r2SCAN+rVV10 run on amorphous SiO2 with 1.4 × 10¹⁴ free OH groups/cm², etch step (*O)SiF3 + HF(g) + H2O(g) → *OH + H2O(g) + SiF4(g) (HF breaking the last Si-O back bond, with H2O as the proton's relay; once the site has reacted with 2 HF), Si center with bond distances of 1.56, 1.57 and 1.58 Å to F and 1.59 Å to O before reaction, 1.59 Å bond cleaved, 1.45 nm² simulation cell (remark: not checked against measurements; one patch of a glass that a learned potential made; one site of one small amorphous model; the surface is metastable, as it has a lower form) finished: reaction energy (from the separated reactants to the separated products) = -0.04 eV, reaction energy (from the separated reactants to the separated products, at the best site found) = -0.12 eV, reaction energy (from the separated reactants to the adsorbed products, before desorption) = -1.20 eV, desorption energy of both gaseous products = 1.17 eV
transition-state theory on optB88-vdW//r2SCAN+rVV10 run on native oxide of tungsten, modeled as amorphous WO3 with 4.1 OH per nm², MoO2Cl2 adsorbed on a full inhibitor layer of (dimethylamino)trimethylsilane (bound by SiMe3(NMe2) + H* → SiC3H9* + C2H7N; 2.7 per nm²), 1.46 nm² slab cell, gas phase at 10 Pa (remark: not checked against measurements; one patch of a glass that a learned potential made; with estimated vibrations) finished: log10 of the equilibrium fractional coverage by the intact molecule, ignoring reactions (400 °C) = -9.4
optB86b-vdW run on antiparallel bilayer of H-WTe2 on H-MoTe2 midway between AbA BaB and AbA CbC stacking, sites labeled bottom to top, uppercase for anions and lowercase for cations, strained to the same lattice parameter (remark: not checked against measurements; sensitive to the choice of valence shells) finished: energy relative to AbA BaB stacking = 41.49 meV per unit cell, interlayer spacing between the facing atomic planes = 3.635 Å
GGA-PBEsol run on Ge(111), with one Cl on each top Ge atom, band of the Ge-Cl stretch of Cl bonded to Ge (mixed with the motion of the slab's own bonds; 9 modes per cell), 1.2 nm² cell finished: mean length of the stretching bonds = 2.156 Å
r²SCAN run on Pca2₁ ZrO2 with 18.8% Sm on cation sites, compensated by vacancies on 4.69% of O sites, fully relaxed, one Zr26Sm6O61 special quasirandom structure (SQS), single-domain, x_1 along the long axis and x_3 along P, with P referenced to fluorite (remark: not checked against measurements; the polar phase is strongly distorted) finished: piezoelectric constant e33 = -0.05 C/m², piezoelectric constant e31 = -0.50 C/m², piezoelectric constant e32 = -0.68 C/m², piezoelectric constant e15 = 0.14 C/m², piezoelectric constant e24 = 0.62 C/m²
HSE run on wurtzite AlN with Er on 16.7% of the cation sites, stress-free, one quasi-random Al40Er8N48 cell finished: static permittivity perpendicular to c (at fixed strain) = 8.78, static permittivity along c (at fixed strain) = 11.02
scalar-relativistic ωB97M-V run on O + Cs system (two neutral atoms in free space), lowest-energy state found, with respect to the isolated atoms (remark: not checked against measurements) finished: interaction energy (0.5 Å apart) = 869.5 eV, interaction energy (0.6 Å apart) = 497.6 eV, interaction energy (0.7 Å apart) = 304.1 eV, interaction energy (0.8 Å apart) = 191.3 eV, interaction energy (0.9 Å apart) = 118.3 eV, interaction energy (1 Å apart) = 71.18 eV
HISS run on sapphire (Al2O3), rhodium on the aluminum site, total spin moment of 0 μB in the 0 charge state and 1 μB in the -1 charge state (remark: such values missed their lab check) finished: relaxation energy (charge 0, from the geometry of charge -1) = 1.65 eV, Huang Rhys factor (charge 0, from the geometry of charge -1) = 22, effective phonon energy (charge 0, along the 0/-1 configuration coordinate) = 70 meV, relaxation energy (charge -1, from the geometry of charge 0) = 1.71 eV, Huang Rhys factor (charge -1, from the geometry of charge 0) = 24, effective phonon energy (charge -1, along the 0/-1 configuration coordinate) = 65 meV
RPBE-D3//r2SCAN+rVV10 run on H2S on fluorinated m-ZrO2(001) (7.5 bridging F/nm²), adsorbed as the whole molecule, 0.93 per square nanometre (remark: not checked against measurements) finished: adsorption energy (negative if bound) = -0.68 eV
HSE run on monoclinic HfO2 (P21/c), interstitial Cu, net spin 1 μB at charge 0 and 0 μB at charge -1 (remark: one charge is never the lowest (negative U); the host also self-traps holes; such energies were too low in their lab check) finished: vertical emission energy if radiative (hole capture at charge -1) = 3.72 eV, vertical photoionization energy (hole release from charge 0) = 5.67 eV
HSE06 (partly with r2SCAN force constants) + T-matrix and Boltzmann transport run on β-Si3N4 (No. 176), interstitial iron, isotropic average, +1 charge state, 3 unpaired spins, electron-phonon scattering not included (remark: the same calculation in r2SCAN missed its lab check on dopants that give free carriers; the defect's scattering is probably a little low; leaves out scattering by the defect's spin or reorientation; this method makes the pure crystal's conductivity far too high) finished: lattice thermal conductivity at 300 K (1e17 defects/cm³) = 204 W/(m K), lattice thermal conductivity at 300 K (1e18 defects/cm³) = 201 W/(m K), lattice thermal conductivity at 300 K (1e19 defects/cm³) = 186 W/(m K), lattice thermal conductivity at 300 K (1e20 defects/cm³) = 144 W/(m K), lattice thermal conductivity at 300 K (1e21 defects/cm³) = 65.3 W/(m K)
r²SCAN run on wurtzite-structure Al0.67Sc0.33N with 8.33% of its cation sites occupied by Ga, (0001) monodomain film, in-plane biaxial strain 0%, a single quasi-random Al28Sc16Ga4N48 configuration (remark: the same calculation in r2SCAN+rVV10 missed its lab check) finished: piezoelectric constant d33,f of a clamped film (along its normal) = 10.93 pm/V
RPBE//rev-vdW-DF2 run on CH2C* dissociation into CH2* and C* on Ru(10-11) finished: activation barrier from the adsorbed reactant = 1.18 eV
scalar-relativistic r2SCAN run on He + Ir system (two neutral atoms in free space), vs. Ecm, classical scattering on the repulsive part of V(r), lowest state found (remark: not checked against measurements) finished: momentum-transfer cross section (at 100 eV) = 1.67 Å², momentum-transfer cross section (at 300 eV) = 0.906 Å², momentum-transfer cross section (at 1000 eV) = 0.398 Å², momentum-transfer cross section (at 3000 eV) = 0.160 Å²
LAK on r2SCAN geometries run on amorphous 4:1:1 indium-gallium-zinc oxide, O atom (bonded to 3 In; 2.76 Å from the defect) at an O vacancy holding one H (charge -1; as H on metal; the missing O was bonded to 3 In and 1 Ga; nearest metals In at 2.2 Å, In at 2.2 Å, Ga at 2.6 Å, In at 2.9 Å and In at 3.0 Å) (remark: such values missed their lab check; a learned potential made the glass; metals trap two of the electrons, and in HSE06 such forms are almost never as stable as charge +1; includes a lasting rearrangement of the glass) finished: quadrupole coupling C_Q of ¹⁷O = 3.53 MHz
r2SCAN+rVV10 run on a shorted capacitor of polar (Pca21) Hf0.5Zr0.5O2 (001) between Ir(110) electrodes, 8 cation planes thick, ordered alloy, fcc Ir strained to fit the film, abrupt single-domain model, polarization counted from cubic fluorite, polarized from bottom to top, with one O moved from the film's outermost layer into the electrode at the bottom interface, one per 79 Å², neutral cell (remark: not checked against measurements) finished: distance from the emptied site to the nearest Zr (after relaxation) = 2.27 Å, distance from the emptied site to the nearest O (after relaxation) = 2.54 Å, distance from the emptied site to the nearest Ir (after relaxation) = 1.70 Å, distance from the emptied site to the nearest Hf (after relaxation) = 2.34 Å, distance from the moved O to the nearest Ir (after relaxation) = 1.99 Å